crystal & space group & case & theory & IP [eV] \\
\hline
Cd$_{2}$OSe(110) surface & I-42d, tetragonal & 5.9 Å film & PBEsol & 5.59 \\